DFT results

At the PBEsol level, plutonium(III) oxysulfide [P-3m1, no. 164] ([0001] axis strained uniaxially by +2.4%) shows a mean transverse strain of -0.628 %.

According to PET-OMat-S (machine-learned potential), MnFe2Al3 [Cmmm] has a lowest optical phonon at the zone centre (negative if imaginary) of -61.54 cm⁻¹.

At the PBEsol+DMFT level, MoTi2Se3Te3 [P3m1, no. 156] shows a largest lasting moment of a d shell in the paramagnet of 0.129 μB, a largest instantaneous moment of a d shell of 1.848 μB and a mass enhancement of the quasiparticles of 1.149.

At the PET-OMat-S (machine-learned potential) level, PtNiAg2Al6 [Amm2, no. 38] (remark: without LO-TO splitting) shows a top optical phonon of 360 cm⁻¹.